Calculated properties

A Ga atom (bonded to 4 O; 3.09 Å from the defect) at an O vacancy holding two H (charge 0; as two H on metals; the missing O was bonded to 1 In, 1 Ga and 1 Zn; nearest metals Zn at 2.6 Å, In at 2.6 Å, Ga at 2.7 Å, Zn at 2.9 Å and Zn at 3.2 Å) in amorphous InGaZnO4 of low density (5.53 g/cm³) was studied in LAK on r2SCAN geometries (remark: such values missed their lab check; a learned potential made the glass), where its ⁷¹Ga quadrupolar coupling constant C_Q equals 12.5 MHz.
Within r²SCAN, a Ga atom (bonded to 5 O; 3.34 Å from the defect) at interstitial H (charge -1; as H on metal; nearest metals In at 1.8 Å, In at 1.9 Å, Ga at 3.1 Å, Ga at 3.3 Å and In at 3.3 Å) in amorphous In-Ga-Zn oxide (In:Ga:Zn = 10:1:1) (remark: such values missed their lab check; a learned potential made the glass; usually not the lowest form at this charge; includes a lasting rearrangement of the glass) is found to have a ⁷¹Ga quadrupolar coupling constant C_Q of 21.2 MHz and a η_Q of 0.87.